Compound & Symmetry & Method & Result \\
\hline
Ir3MnY2Ge4 & P-4m2 & r²SCAN & ρλ figure of merit along the worst transport axis 47.7 ×10⁻¹⁶ Ω m² \\
BaSeF & C2/m & HSE & calculated direct gap E_g^dir 2.98 eV; calculated band gap with SOC 2.92 eV \\
PbFr2Br2Cl2 & I4/mmm & r2SCAN+rVV10 & effective hole mass parallel to the ab plane 0.28 m₀ \\
In3La5S & P-1 & r²SCAN & ρλ figure of merit along the worst transport axis 48.0 ×10⁻¹⁶ Ω m²; degree of spin polarization of the current 4 % \\
Mo3Se2S2 & P1 & r²SCAN & mean Bader charge on molybdenum atoms 0.99 e; mean Bader charge on selenium atoms -0.62 e; mean Bader charge on sulfur atoms -0.86 e \\
PbPdSm & P-62m & r²SCAN & DOS at E_F 0.39 per eV per atom \\
Zn15Ag2La2 & R-3m & r²SCAN & 450 nm reflectance 66 %; 550 nm reflectance 65 %; 633 nm reflectance 64 %; 650 nm reflectance 64 % \\
In9Co2K & P6/mmm & r²SCAN & 5p orbital population per In atom (occupied states) 2.0; E_F-referenced center of mass of the occupied In 5p partial DOS -3.31 eV \\
In4AuIr & P4/mmm & r²SCAN & elastic modulus c11 137 GPa; elastic modulus c12 77.3 GPa; elastic modulus c13 78.4 GPa; elastic modulus c33 126 GPa; elastic modulus c44 30.9 GPa; elastic modulus c66 27.9 GPa \\
MgTeO3·6H2O & R3 & r²SCAN & non-SOC r2SCAN band gap 4.83 eV \\
RuNiTe4 & P2_1/c & r²SCAN & ρλ figure of merit along the worst transport axis 329 ×10⁻¹⁶ Ω m² \\
CdZnO2 & Cmc21 & r²SCAN & B/G 3.91; longitudinal speed of sound 5.18 km s⁻¹; transverse elastic wave velocity v_t 2.26 km s⁻¹; average sound speed v_avg 2.55 km s⁻¹; θ_Debye 324 K; minimum lattice contribution to the thermal conductivity 0.98 W/m-K \\
CuMoTi4 & P4/mmm & r²SCAN & lightness (L*) 81; CIELAB a* 0.00; CIE 1976 b* coordinate 6; C*_ab 6 \\
C13H18O2 & P-1 & r2SCAN+rVV10 & volume 8 Å^3/atom \\
V2CuAg2BaO8 & P-1 & r2SCAN+U & volume 14 Å^3/atom \\
Rh12Fe3Mn & P4/mmm & r²SCAN & magnetization 0.49 T; spin polarisation P(E_F) -20 % \\
SnCsF5 & P4/mmm & r²SCAN & calculated VBM–CBM gap 5.7 eV \\
CmAlH6 & R-3m & r²SCAN & average Bader charge of Cm 1.85 e; mean Bader charge on aluminum atoms 2.36 e; mean Bader charge on hydrogen atoms -0.70 e \\
HfSnB2O6 & R-3 & r2SCAN shifted to the HSE06 gap & ordinary refractive index at 589 nm 2.07; RI at 589 nm (along c) 1.99 \\
Ni7Y2 & R-3m & r²SCAN & elastic modulus c11 235 GPa; elastic modulus c12 118 GPa; elastic modulus c13 95.6 GPa; elastic modulus c33 264 GPa; elastic modulus c44 63.1 GPa; elastic modulus c14 8.1 GPa \\
C14H14N2 & P-1 & r2SCAN with spin–orbit coupling & spin splitting of the valence band 0.00 meV; linear spin-splitting coefficient for holes 0.00 eV Å; conduction-electron spin splitting 0.00 meV; spin-splitting strength α in the conduction band 0.00 eV Å \\
Rb3Zn2F9 & R-3c & r²SCAN & DOS at E_F 0.70 per eV per atom \\
ScTl2RbBr6 & R-3 & r2SCAN+rVV10 & formation energy -1.5 eV atom⁻¹ \\
Pd4P & Pm & r²SCAN & average Bader volume of Pd 15.7 Å^3; average Bader volume of P 11.2 Å^3 \\